Computed values

MoBO3 (space group #167), temperature: 300, grain: 20
functional: Boltzmann equation in PET-OMat, on a structure that the potential relaxed and DFT didn't
average phonon broadening relative to mode frequency at 300 K from the BTE with a machine-learning force field: 0.58 %
coherence (tunnelling) conductivity normalised to total κL at 300 K (BTE, MLIP force constants): 1.16 %
Γ_4ph/Γ_total of heat-carrying modes (300 K, BTE, ML potential): 3.1 %
phonon mean free path at 50% cumulative lattice thermal conductivity at 300 K (BTE, machine-learning potential): 114.3 nm

NdRhSe3 (space group P21/m)
functional: r²SCAN
shear elastic modulus: 30 GPa
modulus of elasticity in tension: 79 GPa